Relaxed structures from a DFT study of SiHCl3 adsorbed on bare rutile SnO2(110)

They can include metastable forms and reference structures, such as a clean host or a free molecule. Learned potentials proposed many of the starting structures, and made any amorphous part.

A slab (Cl3HO96SiSn48), relaxed in r2SCAN+rVV10 with the first 72 atoms held:
149
Lattice="11.7086 0 0 4.0184 10.9974 0 0 0 34" pbc="T T F"
O 7.163 0.916 5
O 9.784 2.749 5
O 12.405 4.582 5
O 3.318 6.415 5
O 5.939 8.248 5
O 8.56 10.081 5
Sn 5.852 0 6.164
Sn 8.473 1.833 6.164
Sn 11.095 3.666 6.164
Sn 13.716 5.498 6.164
Sn 4.628 7.331 6.164
Sn 7.25 9.164 6.164
O 9.682 0.104 6.285
O 4.644 1.728 6.286
O 12.303 1.937 6.285
O 7.265 3.561 6.286
O 3.216 3.77 6.285
O 9.886 5.394 6.286
O 5.837 5.603 6.285
O 12.507 7.226 6.286
O 8.458 7.436 6.285
O 3.42 9.059 6.286
O 11.079 9.269 6.285
O 6.041 10.892 6.286
Sn 11.706 0 6.57
Sn 2.619 1.833 6.57
Sn 5.24 3.666 6.57
Sn 7.861 5.498 6.57
Sn 10.482 7.331 6.57
Sn 13.104 9.164 6.57
O 7.163 0.916 7.616
O 9.784 2.749 7.616
O 12.405 4.582 7.616
O 3.318 6.415 7.616
O 5.939 8.248 7.616
O 8.56 10.08 7.616
O 11.706 0 8.556
O 2.619 1.833 8.556
O 5.24 3.666 8.556
O 7.861 5.499 8.556
O 10.482 7.332 8.556
O 13.103 9.165 8.556
Sn 7.163 0.916 9.634
Sn 9.784 2.749 9.634
Sn 12.405 4.582 9.634
Sn 3.317 6.415 9.634
Sn 5.939 8.248 9.634
Sn 8.56 10.081 9.634
O 9.226 0.756 9.745
O 5.099 1.077 9.744
O 11.848 2.589 9.745
O 7.72 2.91 9.744
O 2.76 4.421 9.745
O 10.341 4.743 9.744
O 5.381 6.254 9.745
O 12.962 6.576 9.744
O 8.002 8.087 9.745
O 3.875 8.409 9.744
O 10.623 9.92 9.745
O 6.496 10.242 9.744
Sn 1.308 0.916 9.898
Sn 3.929 2.749 9.898
Sn 6.551 4.582 9.898
Sn 9.172 6.415 9.898
Sn 11.793 8.248 9.898
Sn 14.414 10.081 9.898
O 11.706 0 11.166
O 2.619 1.833 11.166
O 5.24 3.666 11.166
O 7.861 5.498 11.166
O 10.482 7.331 11.166
O 13.104 9.164 11.166
O 7.172 0.922 11.72
O 9.784 2.748 11.729
O 12.396 4.575 11.72
O 3.318 6.416 11.716
O 5.938 8.249 11.718
O 8.559 10.082 11.716
Sn 5.854 0.002 12.977
Sn 8.48 1.837 13.011
Sn 11.087 3.661 13.009
Sn 13.713 5.498 12.975
Sn 4.628 7.331 12.985
Sn 7.25 9.165 12.985
O 9.645 0.158 13.149
O 4.683 1.672 13.135
O 7.303 3.508 13.148
O 3.177 3.827 13.137
O 9.923 5.339 13.148
O 5.795 5.66 13.138
O 12.546 7.171 13.135
O 8.418 7.494 13.137
O 3.459 9.002 13.137
O 11.039 9.325 13.137
O 6.081 10.837 13.139
Sn 2.621 1.834 13.244
O 12.265 1.99 13.151
Sn 5.24 3.665 13.25
Sn 10.482 7.332 13.248
Sn 13.102 9.163 13.247
Sn 4.017 10.995 13.245
Sn 7.86 5.5 13.25
O 7.15 0.911 14.322
O 12.416 4.589 14.318
O 3.316 6.418 14.327
O 5.938 8.249 14.328
O 8.558 10.083 14.327
O 9.785 2.746 14.368
O 2.635 1.826 15.262
O 5.23 3.669 15.268
O 7.844 5.521 15.267
O 10.479 7.345 15.266
O 13.106 9.15 15.264
O 4.03 10.973 15.264
Sn 7.153 0.917 16.303
Sn 12.407 4.592 16.297
Sn 3.318 6.421 16.31
Sn 5.941 8.243 16.309
Sn 8.556 10.08 16.31
Sn 9.789 2.742 16.388
O 10.391 4.703 16.547
O 9.171 0.79 16.553
O 5.128 1.019 16.607
O 11.835 2.653 16.554
O 7.742 2.848 16.564
O 2.722 4.482 16.601
O 5.341 6.31 16.607
O 13.005 6.526 16.599
O 7.962 8.143 16.608
O 3.919 8.362 16.617
O 10.58 9.976 16.6
O 6.527 10.184 16.612
Sn 1.312 0.925 16.677
Sn 3.927 2.753 16.724
Sn 6.551 4.575 16.711
Sn 9.176 6.41 16.71
Sn 11.788 8.248 16.717
Sn 14.402 10.082 16.7
O 11.663 0.074 17.866
O 2.603 1.833 17.883
O 5.239 3.668 17.888
O 7.879 5.471 17.878
O 10.48 7.329 17.884
O 13.106 9.16 17.882
Cl 9.738 2.862 19.138
H 0.65 1.619 19.687
Si 11.023 1.614 20.274
Cl 14.122 10.843 20.529
Cl 11.081 2.59 22.055

A slab (Cl3HO96SiSn48), relaxed in r2SCAN+rVV10 with the first 72 atoms held:
149
Lattice="11.7086 0 0 4.0184 10.9974 0 0 0 34" pbc="T T F"
O 7.163 0.916 5
O 9.784 2.749 5
O 12.405 4.582 5
O 3.318 6.415 5
O 5.939 8.248 5
O 8.56 10.081 5
Sn 5.852 0 6.164
Sn 8.473 1.833 6.164
Sn 11.095 3.666 6.164
Sn 13.716 5.498 6.164
Sn 4.628 7.331 6.164
Sn 7.25 9.164 6.164
O 9.682 0.104 6.285
O 4.644 1.728 6.286
O 12.303 1.937 6.285
O 7.265 3.561 6.286
O 3.216 3.77 6.285
O 9.886 5.394 6.286
O 5.837 5.603 6.285
O 12.507 7.226 6.286
O 8.458 7.436 6.285
O 3.42 9.059 6.286
O 11.079 9.269 6.285
O 6.041 10.892 6.286
Sn 11.706 0 6.57
Sn 2.619 1.833 6.57
Sn 5.24 3.666 6.57
Sn 7.861 5.498 6.57
Sn 10.482 7.331 6.57
Sn 13.104 9.164 6.57
O 7.163 0.916 7.616
O 9.784 2.749 7.616
O 12.405 4.582 7.616
O 3.318 6.415 7.616
O 5.939 8.248 7.616
O 8.56 10.08 7.616
O 11.706 0 8.556
O 2.619 1.833 8.556
O 5.24 3.666 8.556
O 7.861 5.499 8.556
O 10.482 7.332 8.556
O 13.103 9.165 8.556
Sn 7.163 0.916 9.634
Sn 9.784 2.749 9.634
Sn 12.405 4.582 9.634
Sn 3.317 6.415 9.634
Sn 5.939 8.248 9.634
Sn 8.56 10.081 9.634
O 9.226 0.756 9.745
O 5.099 1.077 9.744
O 11.848 2.589 9.745
O 7.72 2.91 9.744
O 2.76 4.421 9.745
O 10.341 4.743 9.744
O 5.381 6.254 9.745
O 12.962 6.576 9.744
O 8.002 8.087 9.745
O 3.875 8.409 9.744
O 10.623 9.92 9.745
O 6.496 10.242 9.744
Sn 1.308 0.916 9.898
Sn 3.929 2.749 9.898
Sn 6.551 4.582 9.898
Sn 9.172 6.415 9.898
Sn 11.793 8.248 9.898
Sn 14.414 10.081 9.898
O 11.706 0 11.166
O 2.619 1.833 11.166
O 5.24 3.666 11.166
O 7.861 5.498 11.166
O 10.482 7.331 11.166
O 13.104 9.164 11.166
O 7.166 0.915 11.732
O 9.773 2.768 11.733
O 12.391 4.598 11.732
O 3.325 6.411 11.733
O 5.957 8.223 11.735
O 8.573 10.052 11.732
Sn 8.475 1.83 13.001
Sn 11.096 3.662 12.999
Sn 2.009 5.497 12.997
Sn 4.632 7.331 13.008
Sn 7.248 9.161 13.005
Sn 9.872 10.996 12.996
O 4.676 1.662 13.141
O 3.469 9.006 13.149
O 9.651 0.166 13.161
O 12.263 1.993 13.17
O 7.3 3.507 13.186
Sn 5.226 3.65 13.221
O 3.167 3.82 13.159
O 9.918 5.346 13.226
Sn 7.855 5.488 13.228
O 5.802 5.649 13.204
O 12.548 7.177 13.177
Sn 10.495 7.336 13.228
O 8.427 7.476 13.24
Sn 13.121 9.171 13.229
O 11.05 9.322 13.191
O 6.081 10.833 13.159
Sn 0.004 -0.001 13.26
Sn 2.616 1.825 13.256
O 8.565 10.077 14.347
O 7.159 0.924 14.359
O 9.776 2.765 14.357
O 12.391 4.596 14.355
O 3.312 6.417 14.355
O 5.943 8.245 14.366
O 5.196 3.595 15.244
O 2.617 1.81 15.294
O 7.842 5.437 15.339
O 10.545 7.342 15.31
O 13.173 9.188 15.258
O 4.03 10.994 15.299
Sn 9.794 2.73 16.342
Sn 12.413 4.576 16.34
Sn 3.322 6.409 16.343
Sn 8.565 10.082 16.329
Sn 7.164 0.915 16.351
Sn 5.94 8.243 16.363
Sn 9.188 6.412 16.529
O 9.185 0.804 16.643
O 11.805 2.655 16.643
O 2.728 4.475 16.632
Sn 6.452 4.497 16.59
O 5.381 6.272 16.591
O 8.01 8.084 16.596
Sn 11.898 8.313 16.623
O 10.597 9.939 16.619
Sn 1.314 0.905 16.749
O 5.144 1.013 16.664
O 7.764 2.892 16.683
O 10.339 4.723 16.709
O 12.979 6.531 16.663
O 3.923 8.334 16.666
O 6.558 10.159 16.664
Sn 3.893 2.715 16.75
Sn 14.454 10.095 16.762
O 0.02 -0.001 17.942
O 2.602 1.823 17.939
O 5.23 3.673 17.884
O 10.46 7.374 17.871
O 13.11 9.167 17.91
O 7.817 5.591 18.03
H 10.525 7.209 18.82
Cl 6.283 7.833 19.386
Si 7.41 6.103 19.508
Cl 6.38 4.749 20.564
Cl 9.083 6.571 20.589
